Computed values

rhombohedral BiFeO3 (space group R3c); DSH; calculated widest gap near the Fermi level: 4.247 eV; calculated gap between filled and empty levels: 4.247 eV; largest spin moment on one atom: 4.332 μB [experimental value: ordered moment = 3.8 μB (for Fe, approximate)]
tetragonal NaORb (space group #129); DD-r²SCANH; calculated widest gap near the Fermi level: 5.081 eV; calculated gap between filled and empty levels: 5.081 eV
triclinic Ga3InSe3Te (space group #1), Al_Ga defect (next to 1 Ga, 2 Se and 1 Te), 1/12 substitution; LDA; calculated widest gap near the Fermi level: 0.386 eV; calculated gap between filled and empty levels: 0.386 eV
monoclinic Pb5SSe2Te2 (space group #12), neutral V_Se defect, 30-atom simulation cell; GW (G0W0 from r²SCAN); calculated widest gap near the Fermi level: 0.950 eV; calculated gap between filled and empty levels: 0.950 eV
rhombohedral AlGaIn4N6 (space group #146); HSE06; calculated widest gap near the Fermi level: 1.512 eV; calculated gap between filled and empty levels: 1.512 eV
trigonal Mg3Nb6O11 (space group #164); PBE0; calculated widest gap near the Fermi level: 1.962 eV; calculated gap between filled and empty levels: 1.962 eV
monoclinic Al3As5Ga3Sb (space group #6), Be_Al defect (site 1 of 3), 1/12 substitution; r2SCAN; calculated widest gap near the Fermi level: 0.793 eV; calculated gap between filled and empty levels: 0.000 eV
Cs3RbBr4 (space group Im-3m); r2SCAN; calculated widest gap near the Fermi level: 4.917 eV; calculated gap between filled and empty levels: 4.917 eV